Computed values

Cr2CN (space group P-6m2)
functional: phonons alone in PBEsol, at 300 K
electron mean free path λ (300 K): 12.4 nm

VOBr (space group No. 59)
functional: r2SCAN+rVV10, averaged at 300 K
mean hole effective mass mh*: 6.73 m_0

K2NiSe2 (space group No. 71)
functional: r2SCAN+rVV10
shear modulus G: 17.8 GPa
elastic modulus: 45.9 GPa

LaNiBi (space group F-43m)
functional: r2SCAN
volumetric mass density: 8.96 g/cm^3
formation energy ΔEcp relative to the most competing phases: 115 meV/atom
crystal binding energy relative to isolated atoms: 4.38 eV per atom

CsPdBr3 (space group Immm)
functional: r2SCAN+rVV10
volume per atom: 36.1 Å^3/atom

RbAu3Se2 (space group No. 164)
functional: r2SCAN
ε∞: 6.58

SrPtGa3 (space group No. 63)
functional: phonons alone in r2SCAN, at 300 K
electron mean free path λ at 300 K (r2SCAN): 10.3 nm

NaSnBr3 (space group R3c)
functional: r2SCAN+rVV10
volumetric mass density: 3.91 g/cm^3
crystal binding energy relative to isolated atoms: 3.00 eV per atom

BaPd2As2 (space group No. 123)
functional: r2SCAN
spectral width of the hyperbolic region: 0.00 eV
CIELAB chroma C*ab: 5
lightness index L*: 68
redness (a*): -1
b*: 5
smallest principal value of ħω_p: 3.19 eV

SrLu2Pd3 (space group No. 123)
functional: r2SCAN
total solar absorptance of a smooth, flat surface: 36 %
plasmonic quality factor −ε1/ε2 at 633 nm: 1.04
spectral reflectance at 633 nm: 69 %
T_vis (daylight, 10 nm thick film): 47 %
reflectance contrast between polarisations at 633 nm: 5 points
average interband ε2 from 800 to 2500 nm: 21.6

ZnInGaO4 (space group No. 160), temperature: 300
functional: Boltzmann equation in PET-MAD, on a structure that the potential relaxed and DFT didn't
directionally averaged lattice contribution to the thermal conductivity at 300 K (MLFF + BTE): 21.64 W/(m K)
largest principal value of the lattice thermal conductivity tensor at 300 K (machine learning interatomic potential, phonon BTE): 23.60 W/(m K)
lowest directional lattice thermal conductivity at 300 K from the Boltzmann transport equation with a machine-learning interatomic potential: 17.73 W/(m K)
κL,max/κL,min at 300 K (MLIP, BTE): 1.33
mean phonon thermal conductivity κph at 300 K for isotopically pure material (Boltzmann transport, machine-learned force field): 22.13 W/(m K)
mean frequency-normalised phonon linewidth at 300 K from MLIP-based Boltzmann transport: 1.4 %

LaY (space group R-3m)
functional: PBEsol
ω_log: 9.0 meV
London penetration depth λL in the clean limit: 63 nm
intrinsic coherence length ξ0: 110 nm
Fermi-surface variation of the superconducting energy gap Δ: 43 %
electron–phonon coupling constant times mean square phonon energy: 72 meV²